Within GGA-PBEsol, HfO₂ (Pca2₁) doped with Si at 6.25% of the cation sublattice ((001) film at -2% biaxial strain, one quasi-random Hf30Si2O64 cell) (remark: not checked against measurements) is found to have an a-axis lattice parameter of 5.159 Å, a b-axis length of 4.888 Å and a lattice constant c of 5.084 Å.